According to DFT-HSE06, Sc4CSeS2 (space group Imma) (Imma order with 62% unlike pairs) (remark: doubtful: it includes the strain energy of another functional's geometry) has an energy relative to the Cmmm order of 75.10 meV/atom.
At the PET-MAD-S 1.6+D3(BJ) (machine-learned potential) level, rhombohedral CdSb<sub>2</sub>S<sub>4</sub> (space group R-3m, rhombohedral) shows a volume of 22.8 Å³/atom.
According to MACE-MPA-0+D3(BJ) (machine-learned potential), a two-dimensional (2D) nanosheet of cadmium(II) bromide (+2% in-plane uniaxial strain perpendicular to the shortest lattice vector, other dimensions fixed) (remark: without LO-TO splitting) has a top optical phonon of 171 cm-1.
At the DFT-PBEsol level, V2Ni7 (space group C2/m) (remark: doubtful: it relaxed to a cell whose proportions differ from the given one's by over 8%) shows a volume of 11.0 Å³/atom.
According to DFT-PBEsol, tetragonal VFeNi<sub>2</sub> (space group P4/mmm, tetragonal) ((001)-plane biaxial strain: +1%, cell clamped out of plane) (remark: doubtful) has a density of states within about 0.2 eV of the Fermi level of 0.820 states/eV per atom, a mean Fermi velocity of 1.851 10⁵ m/s, a spin polarisation near the Fermi level of -89.48 %, a largest spin moment on one atom of 1.587 μB, an energy relative to the unstrained cell of 2.777 meV/atom and a mean in-plane stress, positive in tension of 4.444 GPa.
At the DFT-r2SCAN level, P2-NaCoO2 (space group P63/mmc) (+4.5% shear strain between [1-100] and [0001]) (remark: doubtful: two programs disagree under PBEsol) shows a calculated smallest direct gap of 1.758 eV.
At the HSE06+D3(BJ) level, TaTe2 (space group Fmm2) shows a density of states within about 0.2 eV of the Fermi level of 0.681 states/eV per atom and a mean Fermi velocity of 3.505 10⁵ m/s.
At the DFT-HSE06 level, rhombohedral Mg<sub>3</sub>Al<sub>2</sub>S<sub>6</sub> (space group R3, rhombohedral) shows a volume of 23.0 Å³/atom.
At the rev-vdW-DF2 level, hexagonal Au<sub>2</sub>Sn<sub>3</sub> (space group P6<sub>3</sub>/mmc, hexagonal) (remark: doubtful: it includes the strain energy of another functional's geometry) shows an energy of formation of -0.14 eV/atom.
According to LDA+U, triclinic C<sub>20</sub>H<sub>14</sub>MnO<sub>10</sub> (space group P-1, triclinic) has a largest spin moment on one atom of 4.583 μB.
According to DFT-HSE06, body-centered cubic elemental tin (pressure: 3 GPa) has a density of states within about 0.2 eV of the Fermi level of 0.488 states/eV per atom and a mean Fermi velocity of 17.57 10⁵ m/s.
At the r2SCAN-L level, tetragonal Ca<sub>2</sub>AlO<sub>4</sub> (space group I4/mmm, tetragonal) shows a density of states within about 0.2 eV of the Fermi level of 0.923 states/eV per atom.
According to SG4, trigonal ordered Ba<sub>0.5</sub>Sr<sub>0.5</sub>In<sub>2</sub>O<sub>4</sub> (space group P-31m, trigonal) (remark: without LO-TO splitting) has a top optical phonon of 768 cm-1.
At the DFT-PBEsol level, trigonal Ti<sub>9</sub>Mn<sub>3</sub>CN<sub>2</sub> (space group P-3m1, trigonal) shows a volume of 13.5 Å³/atom.
According to N12, tetragonal TiNi<sub>2</sub>Pt (space group P4/mmm, tetragonal) (+3% (001) biaxial strain) has a volume of 12.9 Å³/atom.
According to DFT (LDA), hexagonal CoNi<sub>3</sub> (space group P-6m2, hexagonal) has a volume of 10.0 Å³/atom.
According to vdW-DF-cx, Zr2AuAl3 (space group R-3m) has a volume of 17.6 Å³/atom.
According to r2SCAN+D3(BJ), monoclinic TaHf<sub>2</sub>Se<sub>6</sub> (space group C2/m, monoclinic) has a mean distance from the Hf site to its 6 nearest neighbours of 2.659 Å.
According to MACE-MPA-0 (machine-learned potential), orthorhombic MnFe<sub>2</sub>Pd<sub>2</sub>Ni<sub>7</sub> (space group Pmm2, orthorhombic) (+1.5% (001) biaxial strain) has a volume of 12.3 Å³/atom.
At the DFT-r2SCAN level, ZrCu8 (space group I4/mmm) shows a density of states within about 0.2 eV of the Fermi level of 0.585 states/eV per atom.
According to PBEsol+SOC, tetragonal Ag<sub>2</sub>FeCuP<sub>2</sub>O<sub>8</sub> (space group P-4, tetragonal) (ε_[001] = +3%, uniaxial) has a largest spin moment on one atom of 3.706 μB and a largest orbital moment on one atom, in size of 0.119 μB.
At the DFT-r2SCAN level, TiRuNi3In3 (space group Amm2) shows an energy of formation of -0.22 eV/atom.
According to rev-vdW-DF2, orthorhombic CN<sub>6</sub>O (space group Pnma, orthorhombic) ((001)-plane biaxial strain: +2.25%, cell clamped out of plane) (remark: doubtful) has a hole mass (harmonic mean over directions) of 3.488 m_e.
At the DFT-HSE06 level, Ca2Ni4AgBi3 (space group P-4m2) shows a calculated band gap of 0.00 eV.